First-principles data

With rev-vdW-DF2, we obtain for solid Ni(C14H23)2 (C14H23 has SMILES CC(C)c1cc(C(C)C)c(C(C)C)[cH-]1) (molecular crystal, space group P-1, 1 formula unit per primitive cell) an average Ni-C bond distance of 2.184 Å, a shortest C···H contact between neighbouring molecules of 2.81 Å, a smallest intermolecular H–H separation of 2.30 Å and a smallest intermolecular C–C separation of 3.69 Å.

With rev-vdW-DF2, we obtain for solid Ni(C13H15)2 (C13H15 has SMILES CC(C)(C)[c-]1ccc2ccccc21) (molecular crystal, space group P-1, 2 formula units per primitive cell) (remark: the crystal's structure is less sure, from a coarse mesh) an average Ni-C bond distance of 2.052 Å, a shortest C···H contact between neighbouring molecules of 2.58 Å, a smallest intermolecular C–C separation of 3.26 Å, a smallest intermolecular H–H separation of 2.17 Å and a shortest Ni···C contact between neighbouring molecules of 4.37 Å.